Simulation summary

At the r²SCAN+rVV10 level, Na4Sn3S8 in C2/c, No. 15 shows a heat of formation of -0.9 eV/atom.

According to DFT-r2SCAN, LuNiC2 in Cm, No. 8 has a heat of formation of -0.4 eV/atom.

At the DFT-r2SCAN level, Co2Sn3Se3 in R-3 shows a heat of formation of -0.3 eV/atom.

According to optB86b-vdW, Cu2Te3 in C2/m, No. 12 has a heat of formation of 0.0 eV/atom.

According to DFT-r2SCAN, CaMg5 in P-62m, No. 189 has a heat of formation of 0.0 eV/atom.

At the r²SCAN+rVV10 level, BaAgP in P63/mmc, No. 194 shows a heat of formation of -0.9 eV/atom.

At the r²SCAN+rVV10 level, rock-salt yttrium(III) phosphide shows a heat of formation of -1.9 eV/atom. Experimentally, YP (Fm-3m) has a formation enthalpy of -73.7 kcal/mol (NaCl type).

According to DFT-HSE06, Bi2(SO3)2(SO4) in C2/c, No. 15 has a heat of formation of -1.3 eV/atom.